DFT results

r2SCAN predicts that Sn3Si2 in Cm has a volume of 28.5 Å³/atom.

PBEsol gives SnGeSi in Imm2 (under uniaxial strain of +2% in the [100] direction) a volume of 25.6 Å³/atom.

SevenNet-l3i5 (machine-learned potential) gives SnGeO4 in Cmmm (+2% biaxial strain in the (001) plane) a volume of 11.5 Å³/atom.

PBE gives Ba2HfTe4 in I4/mmm a volume of 38.9 Å³/atom.